## amorphous In-Ga-Zn-O (In:Ga:Zn = 1:1:2), O atom (neighbours Ga at 1.91 Å (which has 4 O), Zn at 1.94 Å (4 O), Zn at 1.99 Å (3 O), Zn at 2.13 Å (4 O); 2.28 Å from the defect) at an O vacancy (charge +2; the missing O was bonded to 1 Ga and 3 Zn; nearest metals Zn at 2.2 Å, Zn at 2.3 Å, Zn at 2.3 Å, Ga at 2.7 Å and Zn at 3.2 Å)
r²SCAN with a full core hole results
remark: such values missed their lab check; a learned potential made the glass
shift of the onset of the O K-edge absorption (relative to the same atom without the defect): -0.07 eV
shift of the centroid of the O K-edge absorption (relative to the same atom without the defect): -0.27 eV

## amorphous Ga-Zn oxide (Ga:Zn = 2:1), O atom (neighbours Ga at 1.82 Å (which has 4 O), Ga at 1.91 Å (4 O), Ga at 1.92 Å (4 O); 1.72 Å from the defect) at an O vacancy (charge +2; the missing O was bonded to 2 Ga and 1 Zn; nearest metals Ga at 1.8 Å, Zn at 2.3 Å, Ga at 2.4 Å, Ga at 3.1 Å and Ga at 3.1 Å)
r²SCAN with half a core hole results
remark: such values missed their lab check; a learned potential made the glass
shift of the onset of the O K-edge absorption (relative to the same atom without the defect): 0.34 eV
shift of the centroid of the O K-edge absorption (relative to the same atom without the defect): -0.09 eV

## amorphous In-Ga-Zn-O (In:Ga:Zn = 3:1:1), O atom (of a hydroxyl; neighbours In at 2.10 Å (which has 6 O), In at 2.11 Å (5 O), In at 2.25 Å (6 O); H at 0.991 Å; 0.99 Å from the defect) at interstitial H (charge +1; as a hydroxyl; nearest metals In at 2.3 Å, In at 2.6 Å, In at 2.7 Å, In at 2.9 Å and In at 3.3 Å)
r²SCAN with a full core hole results
remark: such values missed their lab check; a learned potential made the glass; includes a lasting rearrangement of the glass
shift of the onset of the O K-edge absorption (relative to the same atom without the defect): 2.31 eV
shift of the centroid of the O K-edge absorption (relative to the same atom without the defect): 1.13 eV

## amorphous In-Zn oxide (In:Zn = 1:1), O atom (neighbours Zn at 1.93 Å (which has 3 O), In at 2.19 Å (6 O), In at 2.20 Å (6 O), In at 2.32 Å (5 O); 2.56 Å from the defect) at an O vacancy (charge +2; the missing O was bonded to 2 In and 2 Zn; nearest metals Zn at 2.4 Å, In at 2.5 Å, Zn at 2.7 Å, In at 2.8 Å and Zn at 2.9 Å)
r²SCAN with a full core hole results
remark: such values missed their lab check; a learned potential made the glass
shift of the onset of the O K-edge absorption (relative to the same atom without the defect): -0.09 eV
shift of the centroid of the O K-edge absorption (relative to the same atom without the defect): 0.06 eV

## non-crystalline In-Ga oxide of metal composition In:Ga = 1:5, O atom (neighbours Ga at 1.87 Å (which has 4 O), Ga at 1.97 Å (4 O), In at 2.27 Å (5 O), In at 2.47 Å (6 O); 1.48 Å from the defect) at an O vacancy (charge +2; the missing O was bonded to 3 Ga; nearest metals Ga at 1.6 Å, Ga at 2.0 Å, Ga at 2.1 Å, In at 2.9 Å and Ga at 3.6 Å)
r²SCAN with a full core hole results
remark: such values missed their lab check; a learned potential made the glass
shift of the onset of the O K-edge absorption (relative to the same atom without the defect): 0.35 eV
shift of the centroid of the O K-edge absorption (relative to the same atom without the defect): -0.35 eV

## amorphous In-Ga-Zn-O (In:Ga:Zn = 1:1:4), O atom (of a hydroxyl; neighbours Zn at 1.99 Å (which has 4 O), Ga at 2.01 Å (4 O), Zn at 2.25 Å (4 O); H at 0.992 Å; 0.99 Å from the defect) at interstitial H (charge +1; as a hydroxyl; nearest metals Zn at 2.4 Å, Ga at 2.4 Å, Zn at 2.6 Å, In at 2.7 Å and Ga at 3.3 Å)
r²SCAN with a full core hole results
remark: such values missed their lab check; a learned potential made the glass; includes a lasting rearrangement of the glass
shift of the onset of the O K-edge absorption (relative to the same atom without the defect): 1.85 eV
shift of the centroid of the O K-edge absorption (relative to the same atom without the defect): 0.69 eV

## amorphous In-Ga-Zn-O (In:Ga:Zn = 3:1:2), O atom (of a hydroxyl; neighbours In at 2.25 Å (which has 5 O), In at 2.27 Å (5 O), In at 2.51 Å (7 O); H at 0.979 Å; 0.98 Å from the defect) at interstitial H (charge +1; as a hydroxyl; nearest metals Zn at 2.5 Å, In at 2.5 Å, In at 2.8 Å, In at 2.9 Å and Ga at 2.9 Å)
r²SCAN with half a core hole results
remark: such values missed their lab check; a learned potential made the glass
shift of the onset of the O K-edge absorption (relative to the same atom without the defect): 2.01 eV
shift of the centroid of the O K-edge absorption (relative to the same atom without the defect): 1.15 eV

## amorphous form of Ga2O3, O atom (neighbours Ga at 1.77 Å (which has 4 O), Ga at 1.78 Å (4 O); 1.89 Å from the defect) at an O vacancy (charge +2; the missing O was bonded to 3 Ga; nearest metals Ga at 2.4 Å, Ga at 2.7 Å, Ga at 2.8 Å, Ga at 3.0 Å and Ga at 3.0 Å)
LAK with a full core hole on r²SCAN geometries results
remark: such values missed their lab check; a learned potential made the glass
shift of the onset of the O K-edge absorption (relative to the same atom without the defect): -0.68 eV
shift of the centroid of the O K-edge absorption (relative to the same atom without the defect): -0.12 eV